{"formula": "wurtzite aluminum nitride", "case": "O(N)-Si(Al) associate, charge -1, spin 1/2, about Cs symmetry, nucleus: N with 3 Al at 1.88 to 1.91 Å and 1 Si at 1.96 Å, 1.96 Å from the atom with the most spin, mean of 2 alike", "xc": "r2SCAN on HSE06 geometries", "quadrupole coupling eQVzz/h of ¹⁴N [MHz]": 1.07, "net spin on the atom (in its Voronoi cell) [electrons]": 0.055}
{"formula": "gaseous SMe⁺", "case": "rearranged, cation of: methanethiyl radical", "xc": "ωB97M-V//ωB97X-D3(BJ)", "ground-state spin multiplicity": 1}